Calculated properties

formula  space group  case  method  remark  result
C8H4N2  P21/c  at 3 GPa  DFT-LDA  -  theoretical lowest direct band-gap energy E_dir 2.877 eV
ruthenium(III) oxide (Ru2O3)  Cmcm  -  PBEsol+DMFT  -  maximum PM-phase persistent d-shell moment 0.264 Bohr magnetons; maximum instantaneous local moment of a d shell 1.527 Bohr magnetons; mass enhancement m*/m 1.371
Mo3WS6Se2  Imm2  at 1 GPa  r2SCAN+rVV10  -  me* 0.62 m0
Ga3AlN3P  R3m  -1.5% biaxial strain in the (0001) plane  HSE06 hybrid DFT  -  unit cell dimension a 6.557 Å; c 8.282 Å; ρ 4.994 g cm⁻³; mean nearest-neighbour (NN) spacing 1.979 Å; shortest P nearest-neighbour distance 2.188 Å; maximum distance from P to its first-shell neighbors 2.224 Å
PbSn3Au2  Pn-3m  -  PET-OMat-S (machine-learned potential)  -  bulk modulus K 55 GPa
AlV3Mn2S8  R-3m  -  PET-OMat-S (machine-learned potential)  -  bulk modulus K 77 GPa
Ta2PtAl3  R-3m  -  EAM (force field)  doubtful: it relaxed to a cell whose proportions differ from the given one's by over 8%; without LO-TO splitting  highest-frequency Γ mode without LO–TO splitting 432 1/cm
AlGa5N5As  P3m1  -  MS-PBEl  -  theoretical bandgap 0.00 eV